Calculated properties

[GGA-PBEsol] tetragonal Fe8V in I4/mmm, +0.75% (001) biaxial strain (remark: doubtful): net spin moment = 1.77 μB/atom
[PET-MAD-S 1.6 (machine-learned potential)] cubic AuHfF6 in Fm-3m: elastic stiffness coefficient c11 = -26.37 GPa, elastic stiffness coefficient c12 = 121.0 GPa, elastic stiffness coefficient c44 = -0.29 GPa
[r2SCAN+rVV10] PtSSe in P3m1, -3% biaxial strain in the (0001) plane: mean atomic volume = 20.1 Å³ per atom
[GGA-PBEsol] SrMoO3 in Imma, +1.5% uniaxial strain along [001], other dimensions held (remark: doubtful): D(E) averaged from about 0.2 eV below to about 0.2 eV above E_F = 0.395 states/eV per atom